* ordered Zr0.5Ti1.5Pd (space group P4mm): DFT-r2SCAN Zr 4d PDOS at E_F (states/eV/Zr atom) 0.69, Ti 3d PDOS at E_F (states/eV/Ti atom) 0.78, Pd 4d PDOS at E_F (states/eV/Pd atom) 0.28
* LuAuGe (space group P6_3mc): DFT-r2SCAN Lu 5d PDOS at E_F (states/eV/Lu atom) 0.18, Lu 4f PDOS at E_F (states/eV/Lu atom) 0.00, Au 5d PDOS at E_F (states/eV/Au atom) 0.036, Ge 4s PDOS at E_F (states/eV/Ge atom) 0.009, Ge 4p PDOS at E_F (states/eV/Ge atom) 0.050
* Ta13Mo3 (space group Amm2): DFT-r2SCAN Ta 5d PDOS at E_F (states/eV/Ta atom) 0.96, Mo 4d PDOS at E_F (states/eV/Mo atom) 0.75
* LaAu2GaSi (space group P4/nmm): DFT-r2SCAN La 5d PDOS at E_F (states/eV/La atom) 0.58, La 4f PDOS at E_F (states/eV/La atom) 0.10, Au 5d PDOS at E_F (states/eV/Au atom) 0.093, Ga 4s PDOS at E_F (states/eV/Ga atom) 0.053, Ga 4p PDOS at E_F (states/eV/Ga atom) 0.28, Si 3p PDOS at E_F (states/eV/Si atom) 0.32
* AmSe2At2 (space group P-1): r²SCAN+rVV10 Am 6d PDOS at E_F (states/eV/Am atom) 0.11, Am 5f PDOS at E_F (states/eV/Am atom) 0.89, Se 4p PDOS at E_F (states/eV/Se atom) 0.37, At 6p PDOS at E_F (states/eV/At atom) 0.42
* PdAgGa4 (space group Fddd): DFT-r2SCAN Pd 4d PDOS at E_F (states/eV/Pd atom) 0.21, Ag 4d PDOS at E_F (states/eV/Ag atom) 0.067, Ga 4s PDOS at E_F (states/eV/Ga atom) 0.12, Ga 4p PDOS at E_F (states/eV/Ga atom) 0.27
* NbNi2Zn2 (space group Cmmm): DFT-r2SCAN Nb 4d PDOS at E_F (states/eV/Nb atom) 0.84, Ni 3d PDOS at E_F (states/eV/Ni atom) 0.63, Zn 3d PDOS at E_F (states/eV/Zn atom) 0.006
* Pd2AuGe4 (space group R-3m): DFT-r2SCAN Pd 4d PDOS at E_F (states/eV/Pd atom) 0.21, Au 5d PDOS at E_F (states/eV/Au atom) 0.14, Ge 4s PDOS at E_F (states/eV/Ge atom) 0.074, Ge 4p PDOS at E_F (states/eV/Ge atom) 0.35
* TaMoPt6 (space group Pmm2): DFT-r2SCAN Ta 5d PDOS at E_F (states/eV/Ta atom) 0.35, Mo 4d PDOS at E_F (states/eV/Mo atom) 1.13, Pt 5d PDOS at E_F (states/eV/Pt atom) 0.33
* Y4ZrN5 (space group I4/m): DFT-r2SCAN Y 4d PDOS at E_F (states/eV/Y atom) 0.21, Zr 4d PDOS at E_F (states/eV/Zr atom) 0.32, N 2p PDOS at E_F (states/eV/N atom) 0.053
* CrH2 (space group I4/mmm): DFT-r2SCAN Cr 3d PDOS at E_F (states/eV/Cr atom) 0.48, H 1s PDOS at E_F (states/eV/H atom) 0.023
* MnPd3Cu (space group C2/c): DFT-r2SCAN Mn 3d PDOS at E_F (states/eV/Mn atom) 0.14, Pd 4d PDOS at E_F (states/eV/Pd atom) 0.27, Cu 3d PDOS at E_F (states/eV/Cu atom) 0.15